Computed values

gas-phase abstraction Pt(MeCp)(CH3)3 + OH → Pt(cyclo[C(CH2)CHCHCHCH])(CH3)3 + H2O by PBE0-D3(BJ)//ωB97X-D3(BJ) (remark: the same calculation in ωB97M-V missed its lab check on transition metals' reaction enthalpies) => reaction enthalpy at 298 K -108.1 kJ/mol
amorphous InGaZnO₄ quenched at 270 K/ps, In atom (with a share of the trapped electrons; neighbours O at 2.19 and 2.21 Å; nearest metal Zn at 3.09 Å; 3.0 Å from the defect) at interstitial H (charge -1; as a hydroxyl; nearest metals Ga at 2.6 Å, Zn at 2.6 Å, Ga at 2.7 Å, Zn at 2.7 Å and In at 3.0 Å) by LAK on r2SCAN geometries (remark: such values missed their lab check, which had only other elements; a learned potential made the glass; it may ionize in a larger cell; metals trap two of the electrons, and in HSE06 such forms are almost never as stable as charge +1; includes a lasting rearrangement of the glass; the sign means little, as η is near 1) => quadrupole coupling C_Q of ¹¹⁵In -351 MHz, field-gradient asymmetry η 0.95
α-cristobalite SiO2(101) with 4.9 single silanols per nm², surface O atom (bonded to H and Si, and to Al of the adsorbate; 0.1 Å below the adsorbate-free surface's top heavy atom) beside the adsorbed product of the step O-H* + AlMe2(OiPr) → O-AlMe(OiPr)* + CH4, coverage 0.61 per nm² by PBEsol ΔSCF on r2SCAN+rVV10 geometries (remark: its lab check passed, but had no case like this; the product may have lower forms) => core-level O 1s binding energy (from the vacuum level of the adsorbate-free surface, calibrated to one measured line) 539.86 eV, core-level O 1s binding-energy shift (relative to the substrate's own line) 1.92 eV
clean Mo(110), N atom (in C4H12N2Sn; bonded to 2 C and Sn) of reacted Sn(NMe2)4 (split into C4H12N2Sn (on Mo) and 2 × C2H6N (on Mo)), coverage 0.89 per nm² by r2SCAN on r2SCAN+rVV10 geometries (remark: other products may be lower; the hole is probably overscreened in this small cell; a charge-transfer final state, so the main line may lie higher) => Bader charge of N (with the core hole, counting its charge) -1.18 e, adsorbate's gain of Bader electrons with the core hole (which overstates the charge transfer) 0.81
Cl-for-Ni substitution at the (101) twin boundary of MnP-structure NiSi, 0.99 solute atoms per nm² by PBEsol (remark: not checked against measurements; a lower structure may exist) => segregation energy from the same sort of site in bulk NiSi (negative if bound) (most stable site) -2.53 eV
breakup of the free negative ion BHBr₂⁻ into BHBr⁻ and Br fragments by ωB97M-V//ωB97X-D3(BJ) (remark: not checked against measurements) => dissociation energy at 0 K 3.94 eV
aqueous cleavage of the Si-Si bond of Si(OH)-Si across the dimer of a nine-atom cage cut from Si(100) and capped with H (a cluster model of silicon) by F⁻, 3 further explicit waters, etchant at 1 mol/L, associative path by r2SCAN-D4/SMD//B3LYP-D4 (remark: this method missed its lab check) => Gibbs energy barrier at 25 °C (largest rise from the reactants or any minimum reached first) 69.5 kJ/mol, log10 of the Eyring rate per bond in s⁻¹ (25 °C, 1 mol/L of etchant) 0.6
TiCl₄ adsorbate on 4H-SiC(0001) with a complete Si–OH termination layer, coverage 1.02 per nm², intact by RPBE-D3//r2SCAN+rVV10 (remark: not checked against measurements; an idealized termination) => adsorption energy (negative if bound) -0.39 eV
Mo at the coincidence interface of Ru(0001) with O-terminated α-quartz SiO2(0001), substituting on the most open Ru site, one solute atom per 0.82 nm², matched at 13:4 surface cells, rotated by 13.9°, SiO2 strained by -0.9% and -0.9% by r2SCAN (remark: not checked against measurements; an idealized interface, with no sites tried inside the SiO2) => segregation energy from a substitutional site in bulk Ru (negative if bound) -1.01 eV
In-Ga-O in the amorphous phase (In:Ga at. ratio 1:1), O atom (bonded to 1 In and 2 Ga; to 1 In and 3 Ga without the defect; 3.25 Å from the defect) at interstitial H (charge +1; as a hydroxyl; nearest metals Ga at 2.4 Å, In at 2.7 Å, Ga at 2.8 Å, In at 2.9 Å and In at 3.1 Å) by LAK on r2SCAN geometries (remark: such values missed their lab check; a learned potential made the glass; includes a lasting rearrangement of the glass) => quadrupole coupling C_Q of ¹⁷O 3.64 MHz
CH3C(C)CH adsorbed on Ru(0001) precovered with 3.9 N per nm², 1.02 nm² cell by rev-vdW-DF2 (remark: the layer rearranges into a higher form than its reference, and a lower one may exist; the search may have missed a lower arrangement of the layer) => net Bader charge on the adsorbate -0.65 e, work function change on adsorption -0.56 eV, highest harmonic wavenumber of the adsorbate 3030 cm-1
outward diffusion of N at the Si-terminated TaSi2(10-12) surface, 1.0 N atoms/nm², from its most stable site up to 2.15 Å deep to that on the surface by RPBE on rescaled rev-vdW-DF2 geometries (remark: not checked against measurements) => overall barrier (without zero-point energy) 0.44 eV
Me-amd overlayer on the Rh(111) surface, 1.57 nm² cell, Me-amd: N,N'-dimethylacetamidinate by rev-vdW-DF2 => work function (2.5 per nm²) 3.09 eV, mean Bader charge per adsorbate (2.5 per nm²) -0.34 e, work function (3.2 per nm²) 2.90 eV, mean Bader charge per adsorbate (3.2 per nm²) -0.36 e, work function (3.8 per nm²) 2.72 eV, mean Bader charge per adsorbate (3.8 per nm²) -0.37 e
freestanding ZrO₂ membrane with (110) faces and 4 cation layers, derived from the tetragonal P42/nmc polymorph, indexed on a 3.6 × 3.6 × 5.2 Å cell, bare, held to its symmetry by one-shot HSE06 on r2SCAN+rVV10 orbitals and geometries (remark: this method missed its lab check; keeps its phase only while its symmetry is held; the k-mesh can miss a band edge) => ionisation energy (from the bulk band edge, mean of both faces) 8.89 eV
originally bare AlN(10-10) in which 1.1 N per nm² were replaced by 3 F apiece, reaction N(surface) + 3/2 F2(g) → 3 F(surface) + 1/2 N2(g), 0.93 nm² cell by HSE06//r2SCAN+rVV10 (remark: not checked against measurements) => mean reaction energy (from zero up to this coverage) -14.26 eV
SiO2 on the polar faces of 4H-SiC (model 3), Si atom (bonded to 3 O at 1.67 to 1.78 Å and 2 C at 1.95 to 2.09 Å; bonded to the added C; 1.2 Å into the amorphous SiO2 from the interface at the C face (000-1) of 4H-SiC) at interstitial C (charge -1; spin moment 1 μB; 0.4 Å into the amorphous SiO2 from the interface at the C face (000-1) of 4H-SiC) in a stack by r2SCAN ΔSCF on HSE06 geometries (remark: atoms' shifts narrowly missed their lab check; one small model of the interface; the mean of any spin-split line; a lower structure may be missing; the frozen core made Si's shifts 12% too large in test molecules; includes this model's interface dipole; not converged with the cell's size) => core-level Si 2p binding-energy shift (relative to the mean line inside the 4H-SiC without the defect) 0.78 eV
Ti2 on S-deficient monolayer MoS₂ (freestanding, one S vacancy per 16 top S sites), lowest form found, unreacted with the surface by r2SCAN+rVV10 (remark: this method missed its lab check; rests on an intact structure that is metastable against reacting with the surface; the flat form isn't level) => energy per atom relative to the bulk metal 0.78 eV, binding energy per atom against free atoms (positive if bound) 4.09 eV
wurtzite AlN co-doped with Mg (16.7% of cation sites) and Hf (16.7% of cation sites), (0001) film at +2% biaxial strain, one quasi-random Al32Mg8Hf8N48 cell by LDA (remark: the same calculation in r2SCAN+rVV10 missed its lab check) => optical permittivity perpendicular to c 5.17, optical permittivity along c 5.51
the gas-phase ligand exchange MoO2F2 + AlI3 → MoO2FI + AlFI2 by ωB97X-D3(BJ) => Mo-I distance (new bond in the first product) 2.58 Å, Mo-I Mayer bond order (new bond in the first product) 1.11, Hirshfeld charge on the Mo in the first product 0.92 e, Al-F distance (new bond in the second product) 1.64 Å, Al-F Mayer bond order (new bond in the second product) 1.14, Hirshfeld charge on the Al in the second product 0.50 e
the aqueous cleavage of the Si-Si bond of Si(OH)3-SiH3 (a cluster model of silicon) by HF2⁻ with NH4⁺, 3 further explicit waters, etchant at 1 mol/L, its parts already together, associative path by ωB97M-V/C-PCM//B3LYP-D4 (remark: this method missed its lab check; the change with temperature is unreliable) => log10 of the Eyring rate per bond in s⁻¹ (80 °C, 1 mol/L of preassociated etchant) -1.0
tetragonal (P42/nmc) Hf0.75Zr0.25O2, stress-free, one quasi-random Hf24Zr8O64 cell by r2SCAN (remark: not checked against measurements) => mean optical permittivity 4.82
splitting of WBr(g) into atomic tungsten and atomic bromine by CCSD(T)//ωB97X-D3(BJ) (remark: not checked against measurements; a ground state's spin is unsure) => bond dissociation energy at 0 K 3.53 eV
clean (110) InP, reaction H2O(g) → OH* + H* (dissociative adsorption; OH goes to the In atom and H to the P atom) at two top atoms that surface each other across a trough (bare In and bare P), 1.47 nm² cell by r2SCAN+rVV10 => change in the cell's outward dipole (at the transition state, from the surface before the step) 0.15 e Å, change in the cell's outward dipole (with the products adsorbed, from the surface before the step) 0.09 e Å
amorphous In-Ga-Zn oxide (In:Ga:Zn = 1:3:2), Ga atom (bonded to 4 O; 3.23 Å from the defect) at interstitial H (charge -1; as H on metal; nearest metals Zn at 1.6 Å, In at 2.1 Å, Ga at 2.4 Å, Ga at 3.1 Å and Ga at 3.2 Å) by HSE06 on r2SCAN geometries (remark: such values missed their lab check; a learned potential made the glass; usually not the lowest form at this charge; includes a lasting rearrangement of the glass) => quadrupole coupling C_Q of ⁷¹Ga 19.4 MHz
stepped silicon (001)-(2×1) surface, rebonded SB edge structure, all other surface sites capped by H, reaction PH3(g) → PH2* + H* (dissociative adsorption) at two neighbouring rebonded atoms at a step's foot (bare Si and bare Si), 4.73 nm² cell by rev-vdW-DF2//r2SCAN+rVV10 (remark: not checked against measurements) => adsorption energy before reaction (negative if bound) -1.06 eV, reaction energy (from the separated reactants to the product) -2.56 eV
gaseous Mg(iPr)Cl⁺, doublet, cation of: chloro(isopropyl)magnesium by ωB97X-D3(BJ) => Hirshfeld charge on the Mg atom 0.79 e, Hirshfeld charge on the isopropyl ligand 0.50 e, Hirshfeld charge on the Cl atom -0.28 e, Hirshfeld spin population on the Mg atom 0.11, Hirshfeld spin population on the isopropyl ligand 0.88, Hirshfeld spin population on the Cl atom 0.01
adsorbate-free β-Si₃N₄(0001), C atom (bonded to 3 H and Si; one of 3 alike) of intact adsorbed SiMe3Cl, coverage 0.67 per nm² by HSE06 ΔSCF on r2SCAN+rVV10 geometries (remark: not checked against measurements; the surface is metastable, as it has a lower form; at best metastable, as a reacted form is lower) => core-level C 1s binding-energy shift (relative to C bonded to 3 H and Si in gaseous SiMe3Cl) 0.45 eV
monoclinic HfO₂(-111) hydroxylated to 2.3 bridged and 2.3 terminal OH groups/nm², surface Hf atom (bonded to 6 O, and to O of the adsorbate; 1.6 Å below the adsorbate-free surface's top heavy atom; one of 2 alike) beside intact adsorbed Si(nPr)(OMe)3, coverage 0.76 per nm² by PBEsol ΔSCF on r2SCAN+rVV10 geometries (remark: its lab check passed, but had no case like this; its calibration, in a metal, may not carry over; less sure for a transition metal in a compound) => core-level Hf 4f7/2 binding energy (from the vacuum level of the adsorbate-free surface, calibrated to one measured line) 21.05 eV
reaction Al(CH3CH(CH2)CH3)3(g) + Ti(C6H6)2(g) → TiAl(s) + 21/8 CH3C(CH2)CH3(g) + 9/2 CH3CCH(g) by ωB97M-V with measured sublimation enthalpies and rev-vdW-DF2's formation energy of the solid (remark: this method missed its lab check) => reaction enthalpy at 298 K 7.62 eV
(110) facet of CsCl-type RuSi, Ru/Si-terminated, with adsorbed CH₃C, 0.97 nm² cell by rev-vdW-DF2 => work function (6.2 per nm²) 4.08 eV, mean Bader charge per adsorbate (6.2 per nm²) -1.15 e, work function (7.2 per nm²) 3.98 eV, mean Bader charge per adsorbate (7.2 per nm²) -1.22 e, work function (8.2 per nm²) 3.83 eV, mean Bader charge per adsorbate (8.2 per nm²) -1.16 e
tantalum nitride in P-6m2, isolated [10-10] nanowire with a diameter of 0.57 nm, made, 12 atoms per repeat, as Ta6N6 by PBEsol on rescaled r2SCAN geometries (remark: this method missed its lab check on elements' work functions; counted from a Fermi level inside its gap; run without spin, though it may be magnetic) => work function 3.69 eV
α-Al2O3 in R-3c, vacancy of Al, charge +2, spin 3/2, about C1 symmetry, nucleus: Al with 6 O at 1.82 to 2.00 Å, 3.49 Å from the atom with the most spin by HSE06 (remark: a lower, rearranged state exists; the state is in doubt; the isotropic part lacks core polarization) => isotropic ²⁷Al hyperfine coupling a -9.10 MHz, axial ²⁷Al hyperfine coupling b (A∥ = a + 2b) 0.45 MHz